Q: What does rVV10 give for a 2D form of ScAgP₂Se₆ in P3̄1c (4 layers)?
A: The ionization potential is 5.73 eV.

Q: What does HSE06 hybrid DFT give for the neutral point defect Al(Ni) in NbCoNiAl in F4̄3m (32-atom cell, from the pure elements) (remark: doubtful: it includes the strain energy of another functional's geometry)?
A: The formation energy is 1.43 eV.

Task: estimate the SOGGA result for Ba2Zn2GeSn in P-6m2.
Answer: density of states within about 0.4 eV of the Fermi energy 0.409 states/eV per atom

Q: What does vdW-DF3-opt2 give for Zr₃In in P6₃/mmc?
A: The calculated band gap is 0.00 eV.

Q: What does HSE06 hybrid DFT give for V substituting for Ta (site 2 of 2) in SrTa4O11 in P6322 (1 in 8)?
A: The ΔE_sub is 2.86 eV.

Q: What does BEEF-vdW give for the point defect Tl(In) (2-fold site) in In₂SnBi₂ in C2/m (1 in 12) (remark: doubtful: it includes the strain energy of another functional's geometry)?
A: The ΔE_sub is 0.01 eV.

Task: estimate the HSE06 hybrid DFT result for a (100)-oriented Ag₅Al₃ surface in C2/m (4.6 Å film).
Answer: density of states within about 0.2 eV of the Fermi energy 0.265 states/eV per atom

Task: estimate the rev-vdW-DF2 result for the neutral point defect V(Cs) in CsTe₄ in P2₁/c (40-atom cell).
Answer: calculated largest Eg near the Fermi energy 0.485 eV and calculated energy separation between the highest filled and lowest empty states 0.000 eV

Task: estimate the r2SCAN meta-GGA result for the neutral point defect V(Zr) (next to 2 C and 1 O) in Zr₄CO in Pnc2 (24-atom cell).
Answer: density of states within about 0.4 eV of the Fermi energy 0.667 states/eV per atom

Task: estimate the SevenNet-l3i5 (machine-learned potential) result for the neutral point defect Sc(Cu) in Sc₄ZrCu in P4/mmm (24-atom cell, from the pure elements).
Answer: formation energy 1.23 eV

Q: What does mBEEF give for TaNbN in P3̄m1 (remark: doubtful: it includes the strain energy of another functional's geometry)?
A: The E_f is -0.79 eV per atom.

Q: What does PET-OMat-S+D3(BJ) (machine-learned potential) give for aluminum thiophosphate in C2/m?
A: The lowest zone-centre optic mode frequency (negative when imaginary) is 79.92 cm^-1.

Task: estimate the PBEsol+SOC result for UIrSi3 in I4mm (remark: doubtful).
Answer: density of states within about 0.4 eV of the Fermi energy 1.225 states/eV per atom, highest spin magnetic moment among all atomic sites 1.422 Bohr magnetons and maximum on-site orbital magnetic moment (absolute value) 1.854 Bohr magnetons

Task: estimate the optPBE-vdW result for CdZn₂STe₂ in C222.
Answer: density of states within about 0.4 eV of the Fermi energy 0.052 states/eV per atom

Task: estimate the DFT (PBEsol) result for Ni substituting for Ti in CaTi2O4 in Cmcm (1 in 12).
Answer: density of states within about 0.4 eV of the Fermi energy 0.434 states/eV per atom, spin polarization near the Fermi level -10.03 %, net μ_spin per cell 0.789 Bohr magnetons and highest spin magnetic moment among all atomic sites 0.971 Bohr magnetons

Task: estimate the HSE06 hybrid DFT result for a (112̄0) thin film of IrRhNi₂Al₄ (about 8 Å thick ({110} on the underlying cubic axes), with Ga for the outermost Al).
Answer: density of states within about 0.2 eV of the Fermi energy 0.276 states/eV per atom